Calculated properties

LaYScAlO$_6$ in P4$_2$, No. 77 by DFT-r2SCAN → r2SCAN-calculated ε$_{inf}$ 4.33
PbHfO4 in I41/a by DFT-r2SCAN → r2SCAN-calculated ε$_{inf}$ 5.91
lutetium orthoborate (LuBO$_3$) in P6$_3$/m, No. 176 by DFT-r2SCAN → r2SCAN-calculated ε$_{inf}$ 3.54
Cu$_2$Mg$_{11}$S$_{12}$ in P$\bar{3}$m1, No. 164 by DFT-r2SCAN → r2SCAN-calculated ε$_{inf}$ 5.36
silicon(IV) oxide (SiO$_2$) in P6$_1$, No. 169 by DFT-r2SCAN → r2SCAN-calculated ε$_{inf}$ 2.02 [experiment: SiO2 (α-quartz, P3121): electronic permittivity 2.4]